Q: What does r²SCAN+rVV10 give for HNMe2 adsorbed on Si(111), with one H on each top Si atom (adsorbed without dissociation, 0.87/nm²) (remark: not checked against measurements)?
A: The Ead (negative values indicate attraction to the surface) is -0.27 eV.

Q: What does r²SCAN+rVV10 give for a bilayer of α-In2Se3 (fourfold side down) on α-In2Se3 (fourfold side up) midway between AcBbA BaAcB and AcBbA CbBaC stacking (sites lettered from the bottom, anions in capitals) (remark: not checked against measurements)?
A: The energy relative to AcBbA BaAcB stacking is 19.29 meV per unit cell and the interlayer separation measured between the facing planes of atoms is 3.275 Å.

Task: estimate the HSE06 on r²SCAN geometries result for an O atom (bonded to 3 Ga; 3.25 Å from the defect) at an O vacancy (charge +2; the missing O was bonded to 1 In and 2 Ga; nearest metals Ga at 2.4 Å, In at 2.5 Å, Ga at 2.9 Å, Ga at 2.9 Å and Ga at 3.3 Å) in amorphous In-Ga-Zn oxide (In:Ga:Zn = 1:4:1) (remark: such values missed their lab check; a learned potential made the glass).
Answer: electric quadrupole coupling constant C_Q of the O-17 nucleus 4.82 MHz

Task: estimate the RPBE//rev-vdW-DF2 result for the reaction cyclo[CH2CH2CH2CHCH2CH2CHCH]* → cod* + H* on Al/Ir-terminated IrAl(110) (cod: 1,5-cyclooctadiene) (remark: the barrier may be too low, as DFT didn't follow the whole path).
Answer: activation barrier relative to the adsorbed reactant 0.77 eV

Q: What does rev-vdW-DF2//r²SCAN+rVV10 give for the initially bare monoclinic HfO2 (-111) surface after exchanging 3.1 O nm⁻² for 2 F apiece (1.31 nm² supercell)?
A: The ΔE_vac vs. the unmodified surface (referenced to the potential deep in the slab) is 0.52 eV.

Q: What does DFT-HSE06 give for Zn on the Y site in rhombohedral yttrium oxide fluoride (remark: this charge state isn't settled)?
A: The nearest-neighbour Zn–O distance, charge state +3 is 1.93 Å, the Δr(Zn) from the lattice site, q = +3 is 0.71 Å, the nearest-neighbour Zn–O distance, charge state +2 is 2.01 Å, the Δr(Zn) from the lattice site, q = +2 is 0.65 Å, the nearest-neighbour Zn–O distance, charge state +1 is 2.00 Å and the Δr(Zn) from the lattice site, q = +1 is 0.49 Å.

Q: What does PBEsol + Kubo-Greenwood give for randomly placed Si vacancies in Ni2Si in Pnma (3.1 per 100 lattice sites, or 9% of the Si sites, atoms at rest, averaged over directions) (remark: not checked against measurements; the extrapolation to zero broadening is over 20% unsure)?
A: The residual (zero-temperature) resistivity is 61.1 μΩ cm and the concentration-normalised residual resistivity of the defects is 20 μΩ cm per % of sites.

Task: estimate the PBE0-D3(BJ)/SMD//B3LYP-D4 result for Si-H bond cleavage in Si(OSiH3)3-H (cluster model of Si native oxide) by aqueous H2F3⁻ (extra explicit waters: 3, etchant: 1 M, mechanism: associative, path: alternative to the lowest found) (remark: this method missed its lab check).
Answer: effective activation Gibbs energy at 25 °C (maximum rise above the lowest preceding minimum, reactants included) 79.4 kJ/mol